Simulation summary

1. Pd$_7$Zn$_3$ in C2/m: r2SCAN meta-GGA elastic modulus c$_{11}$ 239 GPa, elastic modulus c$_{12}$ 154 GPa, elastic modulus c$_{13}$ 110 GPa, elastic modulus c$_{22}$ 206 GPa, elastic modulus c$_{23}$ 130 GPa, elastic modulus c$_{33}$ 250 GPa
2. Y$_3$Au$_4$Si$_4$ in Immm: r2SCAN meta-GGA Si–Si nearest-neighbor distance 2.43 Å, shortest Au–Si distance 2.49 Å, shortest Y–Au distance 3.03 Å, shortest Y–Si distance 3.04 Å
3. Li2TiGeO5 in P4/nmm: r2SCAN meta-GGA dE_g/dP 20.2 meV/GPa, calculated band gap volume deformation potential -1.91 eV, calculated volume deformation potential of the minimum direct band gap -2.43 eV, B 94.7 GPa
4. V6RhSn in Pm-3: r2SCAN meta-GGA largest local spin moment inside an integration sphere 0.49 μ_B
5. SrAu$_{10}$Al$_2$ in Fmmm: r2SCAN meta-GGA average imaginary part of the interband relative permittivity (800–2500 nm) 58
6. Sc$_{11}$Rh$_4$Ga$_9$ in Cmmm: r2SCAN meta-GGA bare plasma frequency ω$_{pl}$ 3.12 eV, root mean square (RMS) electron velocity on the Fermi surface 3.64 ×10⁵ m/s, interconnect figure of merit ρλ 23.1 ×10⁻¹⁶ Ω m², ω$_p$,min 1.50 eV, maximum plasma frequency 4.79 eV, best-axis ρλ 11.6 ×10⁻¹⁶ Ω m²
7. Li$_3$RaP$_2$ in C2/m: r2SCAN meta-GGA hole effective mass along b 0.44 m_e, effective mass of holes at 4° to the c-axis 0.73 m_e, hole mass 4° off the bc-plane normal 12 m_e
8. cubic Be₄TcTi in F4̄3m: r2SCAN meta-GGA abs. cross section per particle volume (small sphere in water, 400–700 nm) 7.8 μm²/μm³, abs. cross section per particle volume (small sphere in water, 700–1350 nm) 3.2 μm²/μm³
9. CsRbPdS$_2$ in Imm2: r2SCAN+rVV10 shifted to the HSE06 gap calculated absorption edge offset above E$_g$ 0.69 eV, direct-transition absorption onset at α = 10 × 10⁴ cm⁻¹ 3.35 eV, direct optical absorption coefficient α at λ = 589 nm 0.00 per μm, η$_{max}$ of an ideal 0.5 μm thick solar cell (direct transitions only) 4.6 %
10. Cu2HgI4 in P-42m: r2SCAN+rVV10 modulus of rigidity (G) 9.5 GPa, E-modulus 25.4 GPa, Poisson's ratio ν 0.34, ρ 6.11 g/cm³, B 26.2 GPa, universal anisotropy 0.94 [measured: Cu2HgI4 (α, F-43m): density = 6.116 g/cm³]
11. Li2PtSb in F-43m: r2SCAN meta-GGA Fermi-level DOS projected onto Pt 5d orbitals (per eV per Pt atom) 0.36, Fermi-level DOS projected onto Sb 5s orbitals (per eV per Sb atom) 0.035, Fermi-level DOS projected onto Sb 5p orbitals (per eV per Sb atom) 0.60
12. Ta$_2$RuAu in I4/mmm: r2SCAN meta-GGA Ru quadrupolar coupling magnitude 57.9 MHz, highest Ru NQR frequency 17.4 MHz
13. Na$_3$Ta$_2$NbN$_6$ in C2/m: r2SCAN meta-GGA Nb quadrupolar coupling magnitude 18.6 MHz, highest Nb NQR frequency 3.10 MHz
14. SrLaAuSi$_3$ in Fmmm: r2SCAN meta-GGA Re ε$_r$ at 633 nm wavelength 11, imaginary part of the relative permittivity at 633 nm 16
15. wurtz-stannite AgCd$_2$GaS$_4$: r2SCAN meta-GGA 4p-projected electron count per Ga site in the occupied bands 1.7, 3p-projected electron count per S site in the occupied bands 5.0, band center ε_3p − E$_{VBM}$ of occupied S states -2.52 eV
16. Rb$_2$Si$_4$O$_9$ in P6$_3$/m: r2SCAN meta-GGA ΔE$_{hull}$ 6 meV atom⁻¹, crystal binding energy relative to isolated atoms 5.90 eV/atom, ρ 3.77 g/cm³ [measured: Rb2Si4O9 (amorphous): density = 2.862 g/cm³]
17. Ba$_4$ZnGa in P4/mmm: r2SCAN+rVV10 (remark: metallic, and in good metals electrons carry most of the heat) K/μ 1.59, speed of longitudinal sound waves 2.59 km/s, v$_t$ 1.51 km/s, mean sound velocity v$_m$ 1.68 km/s, Debye temperature θ$_D$ 143 K, theoretical minimum κ$_L$ 0.26 W m⁻¹ K⁻¹
18. Ca2Zn4GaGe3 in P-4m2: r2SCAN meta-GGA 4s-projected electron count per Ge site in the occupied bands 1.7, E$_F$-referenced center of mass of the occupied Ge 4s partial DOS -8.92 eV, 4p-projected electron count per Ge site in the occupied bands 4.0, E$_F$-referenced center of mass of the occupied Ge 4p partial DOS -3.11 eV
19. Fr2PtS2 in Immm: r2SCAN + SOC valence-band spin splitting 0.00 meV, valence-band linear Rashba/Dresselhaus spin-splitting coefficient 0.00 eV Å, conduction-band spin splitting Δ$_c$ 0.00 meV, spin-splitting coefficient α$_{CB}$ 0.00 eV Å
20. Ca2IrZn3 in R-3m: r2SCAN meta-GGA incompressibility 84 GPa
21. K$_4$CeTb$_3$S$_8$ in R-3m: r2SCAN+rVV10 electron effective mass m$_n$* (density of states) 0.84 m_e, effective density of states for electrons at T = 300 K 1.9e+19 per cm³, CB1–CB2 separation within the CBM spin channel 0.00 eV, spin splitting between the conduction band edges 0.04 eV, hole DOS effective mass 17 m_e, N$_v$ at 300 K 1.7e+21 per cm³
22. Y$_2$Hf$_3$Zn$_2$ in R3m: r2SCAN meta-GGA reflectivity (450 nm) 54 %, reflectivity (550 nm) 54 %, reflectivity (633 nm) 55 %, reflectivity (650 nm) 56 %
23. Ca$_2$P$_2$S$_6$ in P2$_1$/c: r2SCAN meta-GGA elastic modulus c$_{44}$ 26.6 GPa, elastic modulus c$_{55}$ 22.5 GPa, elastic modulus c$_{66}$ 22.2 GPa, elastic modulus c$_{15}$ 0.0 GPa, elastic modulus c$_{25}$ -1.5 GPa, elastic modulus c$_{35}$ 0.7 GPa
24. ordered BiGa$_{0.5}$Al$_{0.5}$O$_3$ in P2$_1$/c: r2SCAN meta-GGA electron band mass 0.59 m_e